DFT results

crystal  space group  system  theory  remark  result
the reaction AlH(dmap)* → AlH* + dmap* on Al/Cu-terminated θ-CuAl2(101)  -  dmap: 1-dimethylamino-2-propoxide  optB88-vdW//rev-vdW-DF2  this method puts whole depositions too far uphill  reaction energy (each species adsorbed separately) 0.60 eV
SiC  F-43m  interstitial H at the perfect screw dislocation, Burgers vector 1/2⟨110⟩, line along ⟨110⟩, core structure: glide set, reconstructed with a double period, one defect per 12.3 Å of line  DFT-r2SCAN  this method missed its lab check in Si  binding energy to the dislocation (positive if they attract, charge +1) 2.15 eV; binding energy to the dislocation (positive if they attract, charge -1) 2.02 eV
metal–ligand bond cleavage on Ir(100) (Ir(cyclo[C(CH2CH2)CHCHCHCH])(chd)* → Ir(chd)* + cyclo[C(CH2CH2)CHCHCHCH]*)  -  chd: 1,3-cyclohexadiene  r2SCAN+rVV10//rev-vdW-DF2  this method puts whole depositions too far uphill; an adsorbate's ring lies on the surface, and has nearly left its metal  reaction energy (each species adsorbed separately) -0.44 eV
CuZn  Pm-3m, no. 221  tensile axis ∥ [111], all other σij = 0  DFT-r2SCAN  -  transverse strain (along [1-10], at 1% tensile strain) -0.2 %; transverse strain (along [1-10], at 2.5% tensile strain) -0.5 %